Computed values

(100) MgLaZnIn₂ surface (I-4m2), 9.0 Å thick film by HISS => calculated bandgap 0.0 eV